Computed values

[DFT-r2SCAN] (100)-oriented rutile titanium(IV) oxide surface [No. 136], 13.9 Å thick layer: theoretical band gap Eg = 2.57 eV; vs measured: bulk TiO2 (rutile, P42/mnm): band gap 3.05 eV (298 K)